Relaxed structures from a DFT study of a Si dangling bond (backed by three Si) near the interface of HfO2 on Si(001)

They can include metastable forms and reference structures, such as a clean host or a free molecule. Learned potentials proposed many of the starting structures, and made any amorphous part.

A reaction's end (H5Hf39O90SSi104, net moment 1 μB), relaxed in r2SCAN:
239
Lattice="10.8885 0 0 0 10.8885 0 -0.3885 -0.5417 31.6355" pbc="T T T"
O 1.335 9.347 0.18
O 1.185 4.194 0.258
Si 7.614 8.38 0.386
Si 0.158 10.469 0.395
Si 5.328 10.691 0.426
Si 2.386 3.106 0.53
Si 10.853 5.225 0.647
Si 5.766 5.025 0.721
Si 2.385 8.209 0.715
Si 7.342 3.223 0.786
Si 1.204 1.34 1.654
Si 9.305 9.489 1.684
Si 6.503 1.333 1.829
Si 3.936 4.135 1.93
Si 9.242 4.072 1.913
Si 6.66 6.821 1.906
Si 3.903 9.512 1.898
Si 1.114 6.758 1.996
Si 7.993 -0.004 3.103
Si 10.687 2.639 3.117
Si 2.521 0.047 3.167
Si 5.263 8.15 3.245
Si 10.603 8.176 3.208
Si 5.198 2.683 3.263
Si 2.56 5.457 3.292
Si 8.022 5.509 3.304
Si 9.333 1.331 4.528
Si 1.157 4.029 4.531
Si 1.136 9.549 4.518
Si 6.649 9.54 4.535
Si 3.851 1.342 4.62
Si 6.606 4.082 4.566
Si 3.892 6.823 4.633
Si 9.357 6.835 4.665
Si 5.269 -0.015 5.916
Si 10.676 -0.011 5.918
Si 7.982 2.709 5.901
Si 10.732 5.419 5.929
Si 2.497 8.192 5.921
Si 2.499 2.713 5.952
Si 5.251 5.429 5.955
Si 7.967 8.195 5.958
Si 1.143 1.348 7.29
Si 6.621 1.351 7.288
Si 3.879 4.072 7.314
Si 9.347 4.068 7.267
Si 1.183 6.793 7.306
Si 6.614 6.811 7.293
Si 3.892 9.522 7.273
Si 9.335 9.53 7.32
Si 2.532 -0.005 8.62
Si 10.692 2.719 8.649
Si 7.996 5.444 8.616
Si 5.236 8.153 8.644
Si 7.971 -0.004 8.678
Si 5.257 2.705 8.659
Si 2.538 5.439 8.687
Si 10.693 8.149 8.663
Si 3.87 1.338 10.01
Si 9.346 1.369 10.018
Si 1.163 4.061 10.036
Si 6.642 4.098 9.978
Si 3.919 6.793 10.04
Si 9.338 6.772 10.024
Si 1.199 9.517 9.99
Si 6.585 9.506 10.021
Si 10.744 0.007 11.34
Si 8.002 2.767 11.349
Si 5.211 -0.021 11.382
Si 2.528 2.693 11.397
Si 5.291 5.413 11.38
Si 10.706 5.425 11.407
Si 7.929 8.104 11.362
Si 2.548 8.166 11.37
Si 6.569 1.44 12.628
Si 9.343 9.507 12.588
Si 3.925 4.046 12.729
Si 1.23 6.782 12.729
Si 1.181 1.337 12.797
Si 9.353 4.073 12.798
Si 6.611 6.742 12.811
Si 3.87 9.498 12.793
Si 7.978 0.059 13.811
Si 10.677 8.158 13.961
Si 5.26 2.706 14.136
Si 2.638 5.426 14.102
Si 5.207 8.096 14.147
Si 2.531 -0.018 14.196
Si -0.137 2.739 14.174
Si 7.986 5.382 14.21
Si 6.677 9.602 15.152
Si 9.232 1.33 15.308
Si 9.464 6.772 15.417
Si 1.112 9.426 15.432
Si 1.307 4.099 15.524
Si 3.956 1.31 15.57
Si 6.588 4.029 15.61
Si 3.916 6.733 15.649
Si 8.106 8.348 16.432
Si 10.32 -0.282 16.558
Si 0.334 5.872 16.725
Si 1.976 7.629 16.668
Si 5.55 -0.01 16.753
Si 7.675 2.3 16.795
Si 2.911 2.968 16.898
Si 5.143 5.208 17.111
O 9.171 9.492 17.2
O 6.629 1.114 17.337
O 6.969 7.65 17.321
O 4.031 4.021 17.584
O 10.587 0.425 18.024
H 8.372 2.847 17.986
O 5.004 9.89 17.963
H 2.153 8.064 18.072
O -0.013 5.414 18.236
O 2.358 2.326 18.299
O 5.74 5.753 18.54
Hf 5.982 7.991 19.037
Hf 9.228 10.222 19.309
O 7.727 8.963 19.401
Hf 0.997 1.387 19.46
O 1.68 10.288 19.535
O 3.916 7.883 19.575
Hf 3.684 9.991 19.699
O 10.576 2.828 19.786
O 8.579 6.135 19.842
O 8.084 0.89 19.887
O 4.327 1.056 19.934
O 5.977 3.004 20.03
Hf 10.118 4.846 19.974
Hf 3.939 3.163 20.188
O 10.126 8.732 20.294
Hf 6.836 4.946 20.445
O 2.488 4.553 20.479
O 5.501 9.725 20.617
O 8.507 3.763 20.661
O 10.491 0.366 20.782
Hf 6.245 0.903 20.772
O 6.526 7.12 20.754
O 2.087 1.961 21.069
O 4.823 5.053 21.051
Hf 3.345 6.612 21.131
Hf 8.398 7.837 21.169
Hf 9.216 1.997 21.385
O 0.359 5.263 21.545
Hf 0.866 9.567 21.47
O 1.53 7.633 21.568
O 2.956 10.058 21.63
O 7.654 9.867 21.873
O 7.315 1.933 22.193
O 4.048 2.876 22.229
Hf 1.677 3.799 22.283
O 4.429 7.664 22.329
O 9.154 6.329 22.412
O 6.91 4.914 22.5
O 5.253 0.457 22.645
O -0.214 2.819 22.561
Hf 3.209 0.856 22.737
Hf 5.724 9.1 22.744
O 10.204 8.716 22.84
O 3.042 5.436 22.924
Hf 0.177 6.751 22.995
Hf 5.016 4.525 23.212
O 7.438 7.944 23.247
O 1.084 -0.253 23.258
O 9.242 0.758 23.385
O 2.054 2.248 23.683
Hf 8.646 9.744 23.707
Hf 7.859 5.988 24.014
Hf 0.221 1.472 24.085
Hf 6.804 1.473 24.106
O 0.884 5.031 24.066
O 1.652 7.729 24.333
O 5.936 3.216 24.421
O 6.721 10.346 24.411
O 3.316 -0.255 24.494
O 5.755 5.981 24.508
O 9.96 6.636 24.841
O 5.002 8.592 24.75
Hf 2.631 5.999 24.945
O 3.678 4.254 25.067
O 8.574 4.4 25.227
Hf 1.675 9.571 25.261
O 0.274 2.853 25.546
O 5.183 1.292 25.618
O 8.896 9.59 25.698
O 0.735 0.386 25.79
O 8.037 1.514 25.753
Hf 10.547 4.794 25.782
O 7.683 7.025 25.838
Hf 4.779 10.254 25.914
Hf 5.71 7.246 26.087
Hf 4.455 3.004 26.345
O 3.692 6.85 26.465
O 1.444 5.671 26.557
Hf 9.437 7.741 26.576
O 0.374 8.688 26.726
O 3.057 9.493 26.795
Hf 7.846 3.27 26.87
O 5.992 4.18 26.899
O 6.26 9.189 27.042
Hf 8.022 -0.179 27.283
Hf 0.542 1.816 27.347
O 2.597 2.659 27.303
O 9.818 3.375 27.399
O 9.93 5.969 27.535
O 9.838 0.487 27.864
O 4.529 0.293 27.974
O 7.111 1.66 27.994
Hf 2.414 6.691 28.118
O 6.168 6.719 28.1
O 8.927 8.884 28.202
O 1.456 0.207 28.544
O 3.748 5.273 28.604
Hf -0.034 9.687 28.667
O 4.789 2.935 28.796
O 7.823 4.269 28.787
Hf 3.147 9.935 28.847
Hf 5.876 4.887 28.901
O 0.663 2.977 29.045
O 1.659 8.456 29.012
Hf 2.624 3.597 29.125
Hf 10.244 4.626 29.057
O 6.965 -0.478 29.191
O 1.303 5.369 29.196
O 4.355 8.368 29.18
Hf 6.352 8.456 29.181
Hf 5.684 1.144 29.303
H 9.217 1.261 29.536
H 8.348 3.002 29.925
O 7.469 7.346 30.497
O 10.234 10.19 30.494
O 4.393 -0.092 30.622
S 8.996 2.016 30.636
O 2.798 2.445 30.753
O 5.303 4.942 30.803
O 9.832 5.229 30.898
H 2.655 6.985 31.201
O 6.053 9.002 31.564

A reaction's end (H5Hf39O90SSi104, net moment 1 μB), relaxed in r2SCAN:
239
Lattice="10.8885 0 0 0 10.8885 0 -0.3885 -0.5417 31.6355" pbc="T T T"
O 1.478 9.413 0.147
O 1.157 4.177 0.281
Si 7.608 8.45 0.362
Si 0.268 10.491 0.374
Si 5.35 10.77 0.409
Si 2.385 3.122 0.558
H 8.856 0.126 0.716
Si 10.831 5.22 0.651
Si 2.465 8.24 0.727
Si 5.864 4.996 0.769
Si 7.493 3.213 0.912
Si 9.228 9.732 1.551
Si 1.233 1.358 1.704
Si 6.494 1.374 1.921
Si 3.96 4.164 1.936
Si 6.701 6.858 1.905
Si 3.957 9.563 1.918
Si 9.313 4.115 2.043
Si 1.106 6.808 1.954
Si 7.946 0.014 3.207
Si 2.553 0.065 3.202
Si 10.728 2.646 3.191
Si 10.624 8.23 3.209
Si 5.171 2.71 3.321
Si 2.555 5.495 3.275
Si 5.296 8.174 3.26
Si 8.045 5.566 3.356
Si 1.152 9.572 4.539
Si 9.338 1.347 4.575
Si 1.192 4.058 4.564
Si 6.613 4.116 4.592
Si 3.897 6.849 4.628
Si 6.648 9.535 4.613
Si 3.852 1.366 4.674
Si 9.383 6.895 4.693
Si 10.688 0.004 5.95
Si 7.988 2.738 5.931
Si 10.747 5.447 5.948
Si 2.511 8.209 5.939
Si 5.269 0.002 5.963
Si 2.512 2.741 6
Si 5.252 5.459 5.971
Si 7.986 8.211 6.014
Si 1.147 1.369 7.321
Si 6.633 1.371 7.317
Si 3.898 4.095 7.345
Si 9.358 4.093 7.289
Si 1.198 6.812 7.327
Si 6.622 6.822 7.322
Si 3.894 9.536 7.306
Si 9.352 9.552 7.359
Si 2.536 0.011 8.648
Si 8.002 5.456 8.643
Si 7.982 0.017 8.707
Si 5.27 2.723 8.687
Si 10.696 2.738 8.672
Si 2.549 5.456 8.711
Si 5.245 8.168 8.669
Si 10.708 8.162 8.69
Si 3.879 1.352 10.03
Si 9.355 1.386 10.044
Si 6.656 4.108 10.005
Si 9.348 6.784 10.045
Si 1.208 9.529 10.017
Si 6.595 9.52 10.042
Si 1.172 4.074 10.054
Si 3.931 6.806 10.064
Si -0.137 0.019 11.361
Si 5.219 -0.011 11.398
Si 2.535 2.704 11.415
Si 8.011 2.777 11.375
Si 5.3 5.422 11.401
Si 10.714 5.435 11.425
Si 7.937 8.114 11.381
Si 2.558 8.176 11.39
Si 6.577 1.446 12.645
Si 9.351 9.515 12.605
Si 3.934 4.053 12.746
Si 1.24 6.787 12.744
Si 1.19 1.346 12.814
Si 9.363 4.082 12.816
Si 6.622 6.748 12.828
Si 3.881 9.505 12.808
Si 7.984 0.064 13.824
Si 10.685 8.161 13.971
Si 5.267 2.709 14.149
Si 2.644 5.43 14.118
Si 2.541 -0.013 14.205
Si -0.13 2.746 14.19
Si 7.995 5.385 14.226
Si 5.215 8.1 14.16
Si 6.687 9.602 15.161
Si 9.236 1.336 15.319
Si 9.477 6.77 15.428
Si 1.125 9.427 15.434
Si 1.316 4.099 15.539
Si 3.966 1.309 15.578
Si 6.598 4.027 15.622
Si 3.925 6.738 15.661
Si 8.116 8.343 16.435
Si 10.335 -0.279 16.551
Si 0.347 5.873 16.739
Si 1.984 7.633 16.677
Si 5.555 -0.018 16.757
Si 7.676 2.294 16.812
Si 2.919 2.962 16.906
Si 5.147 5.202 17.113
O 9.186 9.491 17.195
O 6.632 1.104 17.349
O 6.982 7.641 17.325
O 4.033 4.023 17.578
O 10.607 0.424 18.017
H 8.372 2.842 18.002
O 5.004 9.871 17.958
H 2.155 8.077 18.078
O 2.379 2.307 18.306
O 0.004 5.413 18.251
O 5.745 5.743 18.544
Hf 5.98 7.97 19.035
Hf 9.253 10.203 19.29
O 7.733 8.957 19.4
Hf 1.014 1.376 19.461
O 1.679 10.268 19.526
O 3.911 7.839 19.57
Hf 3.677 9.953 19.685
O 10.596 2.819 19.789
O 8.582 6.121 19.828
O 8.105 0.866 19.864
O 4.353 1.01 19.932
O 5.991 2.985 19.992
Hf 10.123 4.834 19.978
Hf 3.975 3.114 20.224
O 10.132 8.71 20.283
Hf 6.835 4.915 20.428
O 2.511 4.508 20.499
O 5.492 9.661 20.598
O 8.514 3.746 20.654
O 6.529 7.095 20.746
O 10.504 0.349 20.763
Hf 6.269 0.807 20.751
O 2.118 1.936 21.078
O 4.837 5.009 21.074
Hf 3.351 6.563 21.13
Hf 8.399 7.814 21.141
Hf 9.218 1.973 21.37
O 0.375 5.253 21.541
Hf 0.873 9.548 21.459
O 1.541 7.611 21.572
O 2.961 10.03 21.617
O 7.605 9.894 21.87
O 7.294 1.903 22.151
O 4.135 2.796 22.267
Hf 1.668 3.777 22.282
O 4.422 7.626 22.317
O 9.162 6.322 22.387
O -0.215 2.808 22.547
O 6.924 4.896 22.486
O 5.253 0.381 22.631
Hf 3.203 0.819 22.745
Hf 5.699 9.061 22.747
O 10.204 8.71 22.834
O 3.075 5.37 22.942
Hf 0.185 6.742 22.993
O 1.085 -0.264 23.231
Hf 5.06 4.466 23.246
O 7.441 7.945 23.221
O 9.269 0.726 23.304
O 2.049 2.229 23.678
Hf 8.635 9.742 23.676
Hf 6.732 1.444 24.034
Hf 7.852 5.996 23.975
Hf 0.214 1.452 24.068
O 0.889 5.009 24.057
O 1.669 7.678 24.335
O 3.283 -0.325 24.468
O 6.152 3.268 24.495
O 5.731 5.982 24.476
O 6.705 10.326 24.461
O 4.967 8.563 24.73
O 9.956 6.637 24.819
Hf 2.649 5.936 24.944
O 3.715 4.179 25.106
O 8.596 4.413 25.137
Hf 1.647 9.532 25.25
O 5.045 1.313 25.441
O 0.232 2.836 25.535
O 8.07 1.5 25.613
O 8.904 9.572 25.66
O 0.705 0.364 25.772
Hf 10.533 4.785 25.757
O 7.66 6.99 25.825
Hf 4.762 10.252 25.881
Hf 5.686 7.235 26.076
Hf 4.384 2.911 26.439
O 1.425 5.643 26.543
O 3.683 6.788 26.49
Hf 7.754 3.243 26.635
Hf 9.413 7.734 26.552
O 0.365 8.643 26.716
O 3.035 9.437 26.762
O 5.923 4.176 26.916
O 6.224 9.143 26.996
Hf 7.993 -0.181 27.206
Hf 0.437 1.795 27.335
O 2.49 2.681 27.316
O 9.691 3.366 27.354
O 9.893 5.957 27.496
O 6.947 1.647 27.74
O 9.777 0.481 27.826
O 4.467 0.322 27.864
Hf 2.33 6.715 28.093
O 6.118 6.705 28.104
O 8.9 8.877 28.172
O 1.417 0.218 28.496
Hf -0.077 9.704 28.649
O 4.673 2.939 28.747
O 3.654 5.315 28.723
O 7.785 4.305 28.773
Hf 3.132 9.968 28.784
Hf 5.692 4.904 28.875
Hf 10.182 4.622 29.015
O 1.633 8.468 28.984
O 6.923 -0.478 29.056
O 0.536 2.965 29.053
Hf 2.505 3.595 29.136
Hf 6.337 8.471 29.148
O 1.215 5.375 29.172
O 4.347 8.427 29.178
Hf 5.715 1.173 29.265
H 7.796 3.584 29.478
O 7.467 7.394 30.481
O 10.296 10.192 30.488
O 4.423 -0.013 30.597
S 7.727 2.017 30.64
O 2.739 2.455 30.749
O 5.422 4.82 30.82
O 9.751 5.104 30.884
H 2.747 6.992 31.232
O 6.025 9.044 31.532

A reaction's end (H5Hf39O90SSi104, net moment 1 μB), relaxed in r2SCAN:
239
Lattice="10.8885 0 0 0 10.8885 0 -0.3885 -0.5417 31.6355" pbc="T T T"
O 1.34 9.404 0.125
O 1.196 4.166 0.257
Si 7.662 8.429 0.39
Si 0.159 10.513 0.423
Si 5.401 10.771 0.433
Si 2.404 3.083 0.555
Si 10.869 5.201 0.649
Si 2.403 8.278 0.689
Si 5.915 4.941 0.77
Si 7.555 3.184 1.084
Si 1.242 1.342 1.711
Si 9.343 9.498 1.728
Si 4.003 4.107 1.923
Si 6.721 6.827 1.895
Si 3.955 9.549 1.88
Si 6.533 1.318 1.974
Si 1.153 6.779 1.952
Si 9.401 4.118 2.107
Si 2.574 0.044 3.199
Si 8.043 -0.025 3.185
Si 10.79 2.627 3.237
Si 5.3 8.151 3.234
Si 10.652 8.169 3.225
Si 5.209 2.683 3.349
Si 2.612 5.466 3.261
Si 8.069 5.558 3.375
Si 1.181 9.544 4.545
Si 9.383 1.321 4.595
Si 1.253 4.047 4.584
Si 6.646 4.098 4.614
Si 3.931 6.826 4.633
Si 6.684 9.514 4.576
Si 3.876 1.334 4.686
Si 9.413 6.862 4.727
Si 8.025 2.709 5.94
Si 2.543 8.183 5.941
Si 5.309 -0.028 5.952
Si 10.726 -0.022 5.964
Si 2.555 2.719 6.017
Si 5.282 5.446 5.983
Si 10.787 5.422 5.962
Si 8.008 8.199 6.012
Si 1.183 1.346 7.334
Si 6.662 1.346 7.32
Si 9.395 4.067 7.299
Si 1.232 6.793 7.341
Si 6.654 6.808 7.333
Si 3.932 9.51 7.305
Si 3.935 4.078 7.362
Si 9.377 9.533 7.368
Si 2.574 -0.013 8.648
Si 8.039 5.438 8.643
Si 8.01 -0.001 8.712
Si 5.304 2.699 8.691
Si 10.727 2.714 8.682
Si 2.581 5.438 8.72
Si 5.274 8.147 8.676
Si 10.735 8.141 8.693
Si 3.909 1.331 10.035
Si 6.688 4.092 10.008
Si 1.237 9.511 10.021
Si 6.622 9.505 10.05
Si 9.381 1.368 10.054
Si 1.201 4.058 10.063
Si 3.958 6.789 10.075
Si 9.379 6.765 10.053
Si -0.111 0.001 11.359
Si 5.245 -0.025 11.4
Si 2.563 2.684 11.414
Si 8.038 2.761 11.378
Si 5.329 5.402 11.4
Si 10.745 5.42 11.429
Si 7.966 8.096 11.378
Si 2.583 8.157 11.394
Si 6.596 1.435 12.649
Si 9.376 9.498 12.604
Si 3.963 4.031 12.747
Si 1.215 1.33 12.813
Si 9.391 4.067 12.819
Si 6.65 6.731 12.827
Si 1.272 6.766 12.755
Si 3.905 9.492 12.811
Si 8.006 0.048 13.808
Si 10.709 8.145 13.957
Si 5.287 2.691 14.149
Si 2.675 5.407 14.112
Si 2.562 -0.025 14.202
Si -0.103 2.73 14.186
Si 8.018 5.371 14.222
Si 5.24 8.081 14.152
Si 6.702 9.596 15.153
Si 9.249 1.324 15.305
Si 9.5 6.764 15.417
Si 1.138 9.418 15.424
Si 1.34 4.089 15.541
Si 3.982 1.297 15.586
Si 6.615 4.014 15.62
Si 3.949 6.719 15.656
Si 8.138 8.339 16.415
Si 10.35 -0.283 16.531
Si 0.368 5.873 16.719
Si 2.006 7.624 16.654
Si 5.575 -0.028 16.75
Si 7.693 2.279 16.795
Si 2.942 2.959 16.911
Si 5.167 5.19 17.108
O 9.202 9.489 17.198
O 7.023 7.641 17.341
O 6.654 1.089 17.358
O 4.059 4.011 17.615
O 10.621 0.429 18.008
H 8.396 2.825 17.985
O 5.026 9.864 17.973
H 2.185 8.08 18.053
O 0.009 5.418 18.239
O 2.407 2.32 18.334
O 5.766 5.744 18.546
Hf 5.985 7.976 19.009
Hf 9.254 10.212 19.266
Hf 1.009 1.379 19.443
O 7.72 8.984 19.42
O 1.678 10.275 19.534
O 3.91 7.84 19.576
Hf 3.675 9.952 19.674
O 10.598 2.825 19.797
O 8.589 6.143 19.84
O 8.105 0.871 19.87
O 4.346 1.011 19.947
O 5.978 2.995 19.992
Hf 10.126 4.842 19.951
Hf 3.962 3.118 20.182
O 10.126 8.724 20.277
Hf 6.821 4.928 20.409
O 2.501 4.516 20.499
O 8.504 3.761 20.632
O 5.472 9.668 20.616
Hf 6.267 0.809 20.749
O 6.523 7.111 20.743
O 10.5 0.361 20.762
O 2.11 1.943 21.08
O 4.827 5.021 21.07
Hf 3.34 6.568 21.115
Hf 8.395 7.817 21.123
Hf 9.208 1.991 21.353
O 0.357 5.262 21.537
Hf 0.864 9.561 21.452
O 1.526 7.621 21.581
O 2.95 10.041 21.623
O 7.561 9.939 21.898
O 7.279 1.928 22.144
O 4.133 2.806 22.261
Hf 1.656 3.782 22.267
O 4.407 7.623 22.32
O 9.144 6.335 22.401
O -0.227 2.816 22.548
O 6.907 4.911 22.485
O 5.244 0.396 22.647
Hf 3.198 0.841 22.725
Hf 5.674 9.064 22.729
O 10.173 8.72 22.827
O 3.066 5.374 22.941
Hf 0.166 6.752 22.987
O 1.055 -0.272 23.249
Hf 5.049 4.47 23.231
O 7.417 7.965 23.225
O 9.242 0.743 23.315
O 2.037 2.234 23.676
Hf 8.616 9.752 23.669
Hf 6.713 1.453 24.014
Hf 7.824 6.018 23.968
Hf 0.199 1.461 24.058
O 0.875 5.025 24.056
O 1.65 7.689 24.352
O 3.259 -0.317 24.47
O 6.176 3.283 24.521
O 5.701 5.988 24.487
O 6.67 10.348 24.509
O 4.945 8.561 24.737
O 9.943 6.659 24.828
Hf 2.639 5.946 24.932
O 3.692 4.178 25.095
O 8.583 4.435 25.121
Hf 1.621 9.548 25.241
O 5.012 1.336 25.43
O 0.203 2.845 25.533
O 8.043 1.502 25.623
Hf 10.509 4.797 25.746
O 8.886 9.587 25.66
O 0.683 0.379 25.781
O 7.637 7.002 25.835
Hf 4.761 10.264 25.845
Hf 5.666 7.245 26.085
Hf 4.341 2.921 26.432
O 1.407 5.636 26.536
O 3.667 6.766 26.516
Hf 7.701 3.266 26.585
Hf 9.396 7.754 26.552
O 0.333 8.678 26.743
O 3.027 9.419 26.757
O 5.87 4.209 26.916
O 6.215 9.18 27.012
Hf 7.953 -0.149 27.173
Hf 0.396 1.798 27.326
O 2.45 2.685 27.324
O 9.643 3.365 27.348
O 9.879 5.97 27.492
O 4.416 0.343 27.846
O 9.741 0.477 27.848
O 6.918 1.695 27.752
Hf 2.273 6.691 28.083
O 6.095 6.743 28.129
O 8.852 8.878 28.19
O 1.371 0.205 28.521
O 4.633 2.956 28.735
O 7.747 4.336 28.741
Hf -0.135 9.719 28.703
Hf 3.086 9.923 28.738
O 3.609 5.336 28.792
Hf 5.64 4.936 28.855
Hf 10.152 4.624 29.002
O 1.606 8.453 28.986
O 6.928 -0.41 29.072
O 0.491 2.956 29.055
Hf 5.608 1.163 29.211
Hf 2.461 3.583 29.152
O 1.172 5.363 29.169
O 4.401 8.52 29.247
Hf 6.391 8.509 29.17
H 7.816 3.601 29.385
O 7.511 7.407 30.492
O 10.154 10.281 30.539
O 4.5 0.048 30.648
S 7.752 2.054 30.679
O 2.729 2.41 30.725
H 8.478 0.916 30.809
O 5.535 4.683 30.8
O 9.738 5.046 30.889
H 2.661 7.059 31.163
O 6.136 9.09 31.562

A reaction's end (H5Hf39O90SSi104, net moment 1 μB), relaxed in r2SCAN:
239
Lattice="10.8885 0 0 0 10.8885 0 -0.3885 -0.5417 31.6355" pbc="T T T"
O 1.258 4.305 0.231
O 1.339 9.279 0.155
Si 7.631 8.447 0.395
Si 0.167 10.395 0.382
Si 5.383 10.798 0.416
Si 2.39 3.145 0.532
H 10.718 1.982 0.619
Si 10.861 5.241 0.645
Si 2.436 8.209 0.731
Si 5.867 4.992 0.769
Si 7.518 3.23 0.904
Si 1.012 1.459 1.511
Si 9.318 9.506 1.732
Si 6.525 1.393 1.917
Si 3.977 4.135 1.939
Si 6.678 6.864 1.907
Si 3.928 9.587 1.873
Si 9.343 4.127 2.043
Si 1.13 6.779 2.001
Si 8.014 0.029 3.146
Si 2.52 0.071 3.176
Si 5.274 8.2 3.243
Si 10.627 8.191 3.237
Si 5.195 2.703 3.332
Si 10.742 2.69 3.251
Si 2.584 5.47 3.292
Si 8.048 5.574 3.342
Si 1.155 9.575 4.538
Si 9.352 1.352 4.583
Si 1.223 4.066 4.609
Si 6.627 4.121 4.593
Si 3.909 6.856 4.629
Si 6.67 9.562 4.56
Si 3.842 1.359 4.654
Si 9.38 6.873 4.713
Si 5.282 0.004 5.938
Si 7.996 2.739 5.934
Si 2.517 8.212 5.937
Si 10.7 0.007 5.955
Si 2.536 2.733 6.017
Si 10.757 5.449 5.971
Si 5.268 5.468 5.971
Si 7.985 8.226 5.996
Si 1.161 1.366 7.329
Si 6.635 1.373 7.313
Si 3.918 4.099 7.349
Si 9.369 4.088 7.298
Si 1.207 6.82 7.338
Si 6.634 6.834 7.32
Si 3.912 9.538 7.294
Si 9.357 9.554 7.355
Si 2.553 0.007 8.648
Si 8.014 5.462 8.642
Si 7.988 0.019 8.704
Si 5.283 2.725 8.692
Si 10.709 2.735 8.679
Si 2.561 5.457 8.714
Si 5.254 8.171 8.669
Si 10.714 8.168 8.695
Si 3.891 1.353 10.033
Si 9.364 1.384 10.047
Si 6.669 4.112 10.008
Si 9.358 6.786 10.049
Si 1.22 9.531 10.019
Si 6.605 9.522 10.042
Si 1.185 4.075 10.059
Si 3.941 6.807 10.066
Si -0.126 0.019 11.364
Si 5.23 -0.009 11.401
Si 2.546 2.704 11.419
Si 8.024 2.778 11.378
Si 5.311 5.423 11.404
Si 10.725 5.435 11.428
Si 7.947 8.115 11.383
Si 2.567 8.175 11.393
Si 6.589 1.447 12.649
Si 9.362 9.514 12.608
Si 1.251 6.786 12.749
Si 1.2 1.347 12.818
Si 3.946 4.052 12.75
Si 9.375 4.082 12.82
Si 6.632 6.748 12.832
Si 3.892 9.506 12.809
Si 7.995 0.063 13.829
Si 10.695 8.159 13.975
Si 2.655 5.427 14.124
Si 2.552 -0.013 14.207
Si -0.12 2.746 14.195
Si 5.279 2.708 14.155
Si 8.005 5.384 14.231
Si 5.224 8.099 14.162
Si 6.697 9.6 15.166
Si 9.246 1.336 15.324
Si 9.488 6.769 15.434
Si 1.136 9.426 15.436
Si 1.327 4.095 15.545
Si 3.977 1.306 15.582
Si 6.609 4.026 15.629
Si 3.937 6.736 15.665
Si 8.126 8.341 16.44
Si 10.348 -0.278 16.554
Si 0.359 5.871 16.744
Si 1.996 7.633 16.679
Si 5.564 -0.022 16.765
Si 7.686 2.291 16.819
Si 2.931 2.956 16.913
Si 5.155 5.2 17.12
O 9.198 9.49 17.199
O 6.996 7.641 17.337
O 6.643 1.1 17.355
O 4.04 4.022 17.58
O 10.623 0.424 18.021
H 8.384 2.837 18.009
O 5.013 9.867 17.967
H 2.168 8.08 18.079
O 2.394 2.292 18.311
O 0.016 5.409 18.256
O 5.751 5.742 18.553
Hf 5.988 7.96 19.045
Hf 9.268 10.199 19.288
O 7.739 8.961 19.413
Hf 1.029 1.371 19.471
O 1.689 10.261 19.533
O 3.914 7.824 19.579
Hf 3.684 9.941 19.692
O 10.611 2.814 19.802
O 8.592 6.119 19.832
O 8.12 0.859 19.87
O 4.38 0.992 19.955
O 6.006 2.992 19.985
Hf 10.132 4.828 19.98
Hf 4.003 3.098 20.251
O 10.144 8.703 20.279
Hf 6.841 4.905 20.438
O 2.526 4.489 20.514
O 5.492 9.631 20.608
O 8.526 3.743 20.667
O 10.515 0.342 20.768
Hf 6.292 0.756 20.77
O 6.54 7.088 20.756
O 2.138 1.923 21.091
O 4.848 4.997 21.096
Hf 3.355 6.545 21.136
Hf 8.414 7.805 21.138
Hf 9.225 1.966 21.378
O 0.383 5.248 21.542
Hf 0.881 9.539 21.465
O 1.548 7.601 21.582
O 2.966 10.02 21.626
O 7.587 9.915 21.883
O 7.293 1.893 22.155
O 4.176 2.767 22.292
Hf 1.666 3.766 22.289
O 4.422 7.608 22.326
O 9.165 6.313 22.389
O 6.931 4.884 22.499
O -0.208 2.798 22.557
O 5.261 0.346 22.651
Hf 3.213 0.805 22.759
O 10.196 8.7 22.822
Hf 5.695 9.038 22.759
O 3.085 5.347 22.954
Hf 0.187 6.734 23
O 1.085 -0.282 23.243
O 7.449 7.949 23.221
O 9.282 0.718 23.299
Hf 5.073 4.45 23.271
O 2.055 2.217 23.684
Hf 8.639 9.741 23.678
Hf 6.724 1.439 24.036
Hf 7.854 5.998 23.977
Hf 0.221 1.438 24.077
O 0.889 4.997 24.056
O 1.668 7.666 24.348
O 3.277 -0.346 24.479
O 6.211 3.276 24.538
O 5.726 5.984 24.482
O 6.722 10.33 24.506
O 4.971 8.563 24.737
O 9.956 6.635 24.82
Hf 2.654 5.916 24.948
O 3.725 4.159 25.123
O 8.604 4.418 25.121
Hf 1.65 9.517 25.267
O 5.017 1.321 25.407
O 0.233 2.822 25.544
O 8.083 1.499 25.603
O 8.942 9.568 25.653
O 0.706 0.347 25.787
Hf 10.527 4.769 25.758
O 7.654 6.989 25.828
Hf 4.769 10.261 25.882
Hf 5.68 7.234 26.089
Hf 4.371 2.889 26.473
O 1.417 5.624 26.534
O 3.672 6.784 26.497
Hf 7.718 3.258 26.6
Hf 9.409 7.725 26.554
O 0.379 8.607 26.755
O 3.047 9.429 26.776
O 5.891 4.198 26.921
O 6.233 9.152 26.992
Hf 7.984 -0.167 27.172
Hf 0.419 1.787 27.349
O 2.469 2.683 27.333
O 9.662 3.354 27.346
O 9.88 5.944 27.489
O 6.91 1.665 27.698
O 4.452 0.358 27.849
O 9.766 0.464 27.832
Hf 2.282 6.71 28.08
O 6.115 6.724 28.117
O 8.871 8.861 28.166
O 1.4 0.211 28.522
O 4.659 2.958 28.749
O 3.622 5.34 28.742
Hf -0.086 9.693 28.663
O 7.763 4.324 28.764
Hf 3.146 9.97 28.785
Hf 5.666 4.923 28.875
O 6.937 -0.441 29.034
Hf 10.141 4.611 29.015
O 1.66 8.472 29.006
O 0.508 2.964 29.06
Hf 2.475 3.611 29.144
Hf 6.405 8.494 29.147
O 1.173 5.379 29.155
O 4.424 8.508 29.229
Hf 5.713 1.193 29.262
H 7.769 3.594 29.458
O 7.5 7.415 30.509
O 10.211 10.121 30.494
O 4.465 0.027 30.611
S 7.733 2.029 30.624
O 2.752 2.452 30.729
O 5.42 4.821 30.821
O 9.744 5.114 30.891
H 2.72 6.958 31.239
O 6.117 9.109 31.581
